Calculated properties

crystal  symmetry  method  strongest infrared line [cm-1]  strongest infrared line's intensity [km/mol]  total infrared intensity [km/mol]  highest polar longitudinal frequency [cm-1]
LiC5H3O4N2·H2O  P1  r²SCAN+rVV10 and r²SCAN  3119  2037  14046  3571